Calculated properties

(Mg, Ti) co-doped layered hexagonal AlN with 16.7% Mg and 16.7% Ti on the cation sites, layers held flat, film constrained in plane to the (0001) net of the wurtzite phase, equibiaxial strain +3%, alloy modeled by one Al₃₂Mg₈Ti₈N₄₈ SQS / HSE06 on r2SCAN+rVV10 geometries (remark: not checked against measurements) / highest filled level relative to the wurtzite film's (aligned at the anions): 0.58 eV / lowest empty level relative to the wurtzite film's (aligned at the anions): -0.57 eV
alpha-Al2O3 (R-3c), C on Al's site next to Cl on O's site, charge +1, C1 symmetry / r2SCAN meta-GGA / bond length C-O (the shortest at the defect): 1.357 Å / net spin moment: 1 μB
the second intermediate in the aqueous cleavage of the Si-Si bond of SiF3-Si(OH)3 (a cluster model of silicon) by F⁻, 3 further explicit waters, etchant at 1 mol/L, associative path; at this point: adduct / B3LYP-D4/C-PCM / Si-Si distance (bond to the leaving group): 2.409 Å / Si-O distance (new bond): 1.784 Å / angle between the new bond and the bond to the leaving group: 91 degrees
C diffusion along the Σ9 (111)/(-1-15)[1-10] asymmetric tilt grain boundary in fcc Cu / r2SCAN meta-GGA (remark: this method missed its lab check; metastable, as the host can rebuild around the defect) / segregation energy from its most stable site in bulk Cu (negative if bound): -0.67 eV
gas-phase dissociative ionization e⁻ + SbH2(OSiMe3) → SbH2⁺ + OSiMe3 + 2 e⁻ / B2GP-PLYP-D3(BJ)//ωB97X-D3(BJ) (remark: not checked against measurements) / thermochemical threshold energy at 0 K: 12.11 eV
monoclinic HfO₂, Hᵢ–Y_Hf center, charge -1, spin 1/2, about C1 symmetry, nucleus: Hf with 7 O at 2.05 to 2.24 Å, 3.54 Å from the atom with the most spin / PBEsol on HSE06 geometries (remark: hardly checked against measurements for such a metal; this charge is never the stable one; the orbital term is left out, and may be large; the isotropic part lacks core polarization) / isotropic ¹⁷⁷Hf hyperfine coupling a: 12.9 MHz / axial ¹⁷⁷Hf hyperfine coupling b (A∥ = a + 2b): -0.42 MHz
a 6-layer stack of WS2 in AbA BcB AbA CaC BcB CaC stacking, sites lettered from the bottom, anions in capitals / DFT-LDA (remark: not checked against measurements) / spacing between the facing atomic planes of layers 1 and 2 (from the bottom): 2.934 Å / spacing between the facing atomic planes of layers 2 and 3 (from the bottom): 2.940 Å / spacing between the facing atomic planes of layers 3 and 4 (from the bottom): 2.942 Å / spacing between the facing atomic planes of layers 4 and 5 (from the bottom): 2.942 Å / spacing between the facing atomic planes of layers 5 and 6 (from the bottom): 2.936 Å
non-crystalline In–Ga–Zn oxide with [In]:[Ga]:[Zn] = 1:3:6, O atom (bonded to 1 Ga and 3 Zn; to 1 Ga and 2 Zn without the defect; 3.46 Å from the defect) at interstitial H (charge -1; as a hydroxyl; nearest metals Zn at 2.6 Å, Zn at 2.7 Å, Zn at 2.9 Å, Ga at 3.0 Å and In at 3.2 Å) / HSE06 on r2SCAN geometries (remark: such values missed their lab check; a learned potential made the glass; it may ionize in a larger cell; metals trap two of the electrons, and in HSE06 such forms are almost never as stable as charge +1) / quadrupole coupling C_Q of ¹⁷O: 3.79 MHz
aqueous Al-Sb scission with H₃PO₄ as the etching species (Al(OH)₂(H₂O)-SbH₂ cluster for AlSb), pathway with the entering group first bound to the metal, at 1 M etchant with 3 more explicit waters / ωB97M-V/C-PCM//B3LYP-D4 (remark: this method missed its lab check; includes the metal's uptake of water; the metal may hold too few waters) / Gibbs energy of the first intermediate relative to the separated reactants (with the bond whole and a new group other than water on the metal, 25 °C): -43.2 kJ/mol / Gibbs energy of the second transition state relative to the separated reactants (Al-Sb breaks, 25 °C): -20.4 kJ/mol / Gibbs energy of the second intermediate relative to the separated reactants (with the bond broken and a new group other than water on the metal, 25 °C): -45.1 kJ/mol / Gibbs energy of the third transition state relative to the separated reactants (H transfer, 25 °C): -44.6 kJ/mol
W (Im3̄m), Ta solute atom at an W lattice site, coherent TB on (112), / r2SCAN meta-GGA (remark: not checked against measurements) / segregation energy (on the site nearest the fault plane, negative if bound): -0.005 eV
interstitial H in amorphous InGaZnO4 of low density (5.24 g/cm³) / HISS (remark: a learned potential made the glass; not checked against measurements) / standard deviation over sites of the transition level (+1/-1, counting only the hydride at -1): 0.19 eV
GeO₂/Ge(001) (model 2), Ge atom (bonded to 1 F at 1.73 Å, 2 O at 1.75 Å and 1 Ge at 2.43 Å; bonded to the added F; 0.9 Å into the amorphous GeO2 from the interface) at a Ge dangling bond (backed by two O and one Ge) with added F (charge 0; 1.7 Å into the amorphous GeO2 from the interface) in a stack / HSE06 ΔSCF (remark: atoms' shifts narrowly missed their lab check; one small model of the interface; includes this model's interface dipole) / core-level Ge 2p binding-energy shift (relative to the mean line inside the Ge without the defect): 1.29 eV
interstitial H near the interface of SiO2 on Si(001) (model 2), 7.0 Å into the Si from interface 2, bonded to 2 Si at charge +1, bonded to 1 Si at charge -1, Fermi level at the VBM of Si, against H2 molecules / HSE06 hybrid DFT (remark: one site in one model; not checked against measurements) / formation energy (charge +1): 0.84 eV / formation energy (charge 0): 1.69 eV
HfO₂:La (Pca2₁, 6.25% cation-site substitution, 1.56% of O sites vacant for charge balance), (111) epitaxial film, biaxial strain of -1%, alloy modelled by one Hf₃₀La₂O₆₃ SQS, spatially uniform switching where the spacer layers turn polar and the polar layers turn into spacers / DFT (PBEsol) (remark: the same calculation in r2SCAN+rVV10 missed its lab check; real films switch at far lower fields) / intrinsic coercive field from the path's steepest slope (forward): 10.1 MV/cm / intrinsic coercive field from the path's steepest slope (backward): 9.0 MV/cm
TaN (P6̄2m), Cᵢ diffusion, kick-out ground state C_N, highest-energy saddle point of three-dimensional diffusion, 1 N nearest neighbours / r2SCAN meta-GGA (remark: rough, from a coarse k-mesh) / relaxation volume: 10.8 Å³
SiICH₃(a) → CH₃(a) + SiI(a), Ti₅Si₃(0001), Si/Ti termination / rev-vdW-DF2 (remark: the saddle has no imaginary mode on a rigid slab; the program warned about an electronic state) / C-Si distance in the transition state (breaking bond): 3.58 Å / net Bader charge on the adsorbate in the transition state: -1.10 e / zero-point correction to the forward barrier: -0.08 eV
the reaction CH2NH2* → CH2* + NH2* on Si-terminated Mo5Si3(110) / r2SCAN+rVV10//rev-vdW-DF2 (remark: not checked against measurements) / reaction energy (each species adsorbed separately): -1.08 eV
baddeleyite (ZrO₂), Si_Zr–Sc_Zr center, charge -1, C1 symmetry, local vibrational mode: the 3rd highest of 3, mainly a stretch of O-Si / r2SCAN meta-GGA (remark: its lab check passed, but had no case like this) / harmonic wavenumber: 856 cm-1 / harmonic wavenumber (³⁰Si in place of ²⁸Si at the defect's Si): 846 cm-1
gas-phase reaction PtI3 → PtI2 + I / CCSD(T)//PBE0-D3(BJ) (remark: not checked against measurements; spin-orbit coupling is treated only roughly; a large T1 diagnostic; the program warned about an electronic state) / bond dissociation enthalpy at 298 K: 131.3 kJ/mol
isolated Bi(ads) at step B (triangular microfacet) of Rh(111) / DFT (PBEsol) (remark: the same calculation in r2SCAN+rVV10 missed its lab check on metal adatoms) / adsorption energy at the step's foot, from the free atom (negative if bound): -5.356 eV
non-crystalline In–Ga–Zn oxide with [In]:[Ga]:[Zn] = 1:1:2, O atom (neighbours Zn at 1.98 Å (which has 4 O), Zn at 2.07 Å (4 O), In at 2.14 Å (6 O), In at 2.24 Å (5 O)), pristine structure from quench run 6, 1 eV line broadening, absolute energy scale set by the measured peak of ZnO / r2SCAN with a full core hole (remark: such values missed their lab check; a learned potential made the glass) / onset of the O K-edge absorption (where the cross-section reaches 0.25 Mb): 531.63 eV / centroid of the O K-edge absorption (over 528 to 548 eV): 538.28 eV / peak energy of the O K-edge absorption (1st of 4 peaks): 533.8 eV / peak energy of the O K-edge absorption (2nd of 4 peaks): 536.5 eV / peak energy of the O K-edge absorption (3rd of 4 peaks): 544.4 eV / peak energy of the O K-edge absorption (4th of 4 peaks): 547.2 eV
Si₂Ge-back-bonded Ge dangling bond near the interface of SiO₂ with strain-free Si₀.₅Ge₀.₅(001), 1.4 Å into the Si0.5Ge0.5 from interface 1, total charge 0, reaction: Ge-F + H2O → Ge-OH + HF / HSE06 + transition-state theory with a kT/h prefactor (remark: one path at one site in one model; not checked against measurements) / log10 of the zero-point-corrected forward rate per second (at 125 °C): -0.1 / log10 of the zero-point-corrected forward rate per second (at 400 °C): 5.4 / log10 of the zero-point-corrected reverse rate per second (at 125 °C): 1.8 / log10 of the zero-point-corrected reverse rate per second (at 400 °C): 6.5
ZrSi2 (Cmcm), Ir migration by the vacancy mechanism, on Si's site, paired with a vacancy of Si, axes c < a < b, rich limits set by the pure elements or spontaneous vacancies, ignoring other compounds / RPBE on r2SCAN geometries (remark: the same calculation in r2SCAN missed its lab check; diffusion in real samples may be far faster) / activation energy of diffusion with equilibrium vacancies (Zr-rich): 1.64 eV / activation energy of diffusion with equilibrium vacancies (Si-rich): 2.47 eV
HfSiO₄ (I4₁/amd), Taᵢ, optimal growth conditions for doping, Ta at -0.46 eV on a chemical-potential scale where the pure element is 0 / r2SCAN with HSE06 band edges (remark: a lower state may be missing; an unsure finite-size correction; not checked against measurements) / formation energy with Fermi level at valence band top (charge +5): -9.48 eV / formation energy with Fermi level at valence band top (charge +4): -7.30 eV / formation energy with Fermi level at valence band top (charge +3): -4.40 eV / formation energy with Fermi level at valence band top (charge -5): 39.66 eV / formation energy with Fermi level in mid gap: 6.46 eV
w-AlN, S_N–Mg_Al center, charge +1, spin 1/2, about Cs symmetry, nucleus: Al with 4 N at 1.87 to 1.90 Å, 4.63 Å from the atom with the most spin, mean of 2 alike / r2SCAN on HSE06 geometries / quadrupole coupling eQVzz/h of ²⁷Al: -2.36 MHz / net spin on the atom (in its Voronoi cell): 0.003 electrons
the aqueous cleavage of the Si-N bond of SiF3-NHSiH3 (a cluster model of silicon nitride) by H3PO4, 4 further explicit waters, etchant at 1 mol/L, associative path / r2SCAN-D4/SMD//B3LYP-D4 (remark: this method missed its lab check) / Gibbs energy of the first transition state relative to the separated reactants (Si-O forms, 25 °C): 17.8 kJ/mol / Gibbs energy of the first intermediate relative to the separated reactants (adduct, 25 °C): -6.1 kJ/mol / Gibbs energy of the second transition state relative to the separated reactants (H transfer, 25 °C): 7.4 kJ/mol / Gibbs energy of the second intermediate relative to the separated reactants (adduct, 25 °C): -10.7 kJ/mol / Gibbs energy of the third transition state relative to the separated reactants (Si-O forms, 25 °C): 7.6 kJ/mol / Gibbs energy of the third intermediate relative to the separated reactants (adduct, 25 °C): -39.9 kJ/mol
unsupported 6-cation-layer HfO₂ (111) slab cleaved from the monoclinic P21/c phase, no adsorbates, 1 Ti_Hf per 49 Å² supercell, dopants in the outermost cation plane / PBEsol on r2SCAN+rVV10 geometries (remark: the same calculation in r2SCAN+rVV10 missed its lab check) / segregation energy from the film's middle (negative if favorable): -0.321 eV per Ti
the reaction Ru(dmpd)2* + H* → Ru(dmpd)* + Hdmpd* on Ru(0001), Hdmpd: 2,4-dimethyl-1,3-pentadiene, dmpd: 2,4-dimethylpentadienyl / optB88-vdW//rev-vdW-DF2 (remark: the same calculation in rev-vdW-DF2 missed its lab check; the path may rise further; the barrier may be far too high, as the path may not begin at the reactant's lowest pose; only an estimate, as no saddle converged) / activation barrier from the separately adsorbed reactants: 0.61 eV
bare Al(111), O atom (in CO; bonded to C) of the adsorbed product of the step CoCp(CO)2 → Co(C5H5)(CO)* + CO*, coverage 0.91 per nm² / r2SCAN on r2SCAN+rVV10 geometries (remark: the product may have lower forms) / Bader charge of O (ground state): -1.13 e / Bader charge of O (with the core hole, counting its charge): -0.75 e / adsorbate's gain of Bader electrons with the core hole (which overstates the charge transfer): 1.15
low quartz (SiO₂), Sn_Si–Al_Si center, charge 0, spin 1/2, about C1 symmetry, nucleus: O with 1 Si at 1.61 Å and 1 Al at 1.71 Å, 2.52 Å from the atom with the most spin / DD-PBE0 on HSE06 geometries (remark: HSE06, which gave the structure, may spread the hole too far) / isotropic ¹⁷O hyperfine coupling a: -23.7 MHz / axial ¹⁷O hyperfine coupling b (A∥ = a + 2b): -16.3 MHz / quadrupole coupling eQVzz/h of ¹⁷O: 2.34 MHz / net spin on the atom (in its Voronoi cell): 0.089 electrons
Ga3AlP4 (P-43m), Ru on Ga's site, an ordered alloy / r2SCAN with HSE06 band edges / highest stable charge: 1 e
β-Ga₂O₃, Mg_Ga–In_Ga center, charge +1, spin 1, on the Ga site with 6 O at a mean 2.00 Å and the Ga site with 6 O at a mean 2.00 Å, about C1 symmetry, nucleus: Ga with 4 O at 1.81 to 1.91 Å, 3.65 Å from the atom with the most spin / r2SCAN on HSE06 geometries / quadrupole coupling eQVzz/h of ⁶⁹Ga: 28.4 MHz / net spin on the atom (in its Voronoi cell): -0.006 electrons